Compound, System, Method, Remark, Result
polar Pca2₁ HfO2 containing Y on 6.25% of cation sites together with compensating O-site vacancies on 1.56% of O sites, "Hf30Y2O63 SQS (one configuration), (111) film strained biaxially by 0%, collective polarization reversal, o-t-o path", GGA-PBEsol, not checked against measurements, "polarization reversal barrier 63.8 meV per formula unit; energy of the switched state relative to the initial state, with the dopant sites unchanged 15.8 meV per formula unit; P_s = ΔP/2 along the c axis 49.6 μC/cm2"
Pca2₁ Hf0.5Zr0.5O2 with 12.5% Ce on the cation sites, "+2% biaxially strained (111) film, disorder represented by a single Hf14Zr14Ce4O64 SQS, concerted polarization flip via Pbcm as the oxygens pass between cations from one side of their plane to the other", HSE06 on r2SCAN+rVV10 geometries, not checked against measurements, polarization reversal barrier 187.7 meV per formula unit
polar Pca2₁ ZrO2 containing Nd on 6.25% of cation sites together with compensating O-site vacancies on 1.56% of O sites, "+2% biaxially strained (001) film, disorder represented by a single Zr30Nd2O63 SQS, concerted polarization flip via Pbcm as the oxygens pass between cations from one side of their plane to the other", r²SCAN, not checked against measurements, "polarization reversal barrier 152.8 meV per formula unit; energy of the switched state relative to the initial state, with the dopant sites unchanged 5.5 meV per formula unit; P_s = ΔP/2 along the c axis 71.8 μC/cm2"
wurtzite AlN with Ca on 16.7% of the cation sites and Si on 16.7% of the cation sites, "(0001) film at -3% biaxial strain, one quasi-random Al32Ca8Si8N48 cell, lowest unconstrained path found for polarization reversal in 48 formula units", r2SCAN+rVV10, not checked against measurements, polarization reversal barrier 70.8 meV per formula unit
polar Pca2₁ Hf0.75Zr0.25O2 containing Mg on 3.12% of cation sites together with compensating O-site vacancies on 1.56% of O sites, "cell relaxed to zero stress, single Hf23Zr8MgO63 SQS, all units switched together through Pbcm, oxygen penetrating the cation planes", HSE06 on r2SCAN+rVV10 geometries, not checked against measurements, polarization reversal barrier 177.8 meV per formula unit
polar o-Hf0.5Zr0.5O2 co-doped on the cation sublattice with Sc (9.38%) and P (9.38%), "cell relaxed to zero stress, single Hf13Zr13Sc3P3O64 SQS, all units switched together through Pbcm, oxygen penetrating the cation planes", r²SCAN, not checked against measurements, "polarization reversal barrier 149.9 meV per formula unit; energy of the switched state relative to the initial state, with the dopant sites unchanged -1.2 meV per formula unit; P_s = ΔP/2 along the c axis 83.0 μC/cm2"
polar o-ZrO2 co-doped on the cation sublattice with Ga (3.12%) and V (3.12%), "stress-free, single Zr30GaVO64 special quasirandom structure, lowest-barrier path found without constraints for polarization reversal in 32 formula units", HSE06 on r2SCAN+rVV10 geometries, not checked against measurements, polarization reversal barrier 8.5 meV per formula unit
hexagonal wurtzite AlN with a cation-site Si fraction of 2.08% and an anion-site C fraction of 2.08%, "stress-free, single Al47SiCN47 special quasirandom structure, lowest-barrier path found without constraints for polarization reversal in 48 formula units", HSE06 on r2SCAN+rVV10 geometries, not checked against measurements, polarization reversal barrier 87.2 meV per formula unit